First-principles data

compound, space group, case, method, remark, result
GaMoN2, P3m1, -, LAK, -, DOS near E_F (about ±0.2 eV) 0.586 states/eV per atom; Fermi-surface average of v_F 2.948 10⁵ m/s
BaScF5, P4/mmm, on the lattice of BaYF5, B1WC, -, calculated energy band gap 6.36 eV
NiLa2Te, R-3m, -, PET-OMat-S (machine-learned potential), -, ΔH_f -0.86 eV per atom
Cu7Te, Fm-3m, on the lattice of Pd7Te, WC, -, DOS near E_F (about ±0.2 eV) 0.395 states/eV per atom
Pb2Sn2S3Se, Cm, -, AM05, -, ΔH_f -0.45 eV per atom
TlMgO6I, P312, at 12 GPa, DFT (PBEsol), -, lowest optical-branch frequency at the BZ center (negative for an imaginary mode) 69.80 cm⁻¹
Ga3BP4, Cm, -, PET-OMAD-S (machine-learned potential), -, bulk elastic modulus 93 GPa
InCu2Mg3, P4/mmm, (001) plane strained biaxially by +1.5%, HSE06 hybrid DFT, doubtful: this method may have relaxed the cell to another structure than the given one, lowest optical-branch frequency at the BZ center (negative for an imaginary mode) 65.77 cm⁻¹